Computed values

crystal	system	theory	remark	log10 of the rate constant of crossing the barrier in s⁻¹ (from the adsorbed state, 100 °C)	log10 of the rate constant of crossing the barrier in s⁻¹ (from the adsorbed state, 200 °C)	log10 of the rate constant of crossing the barrier in s⁻¹ (from the adsorbed state, 300 °C)	log10 of the rate constant of crossing the barrier in s⁻¹ (from the adsorbed state, 400 °C)
low-cristobalite SiO2(101) carrying 4.9 single (Q³) SiOH groups per 100 Å²	reaction O-H* + InMe2(dmp) → O-InMe(dmp)* + CH4 (first ligand exchange; dmp = 3-dimethylaminopropyl), computational cell spanning 1.63 nm^2	transition-state theory on HSE06-D3(BJ)//r2SCAN+rVV10 with a ωB97M-V cluster correction	r2SCAN+rVV10 missed its lab check on barriers	3.3	5.4	6.8	7.7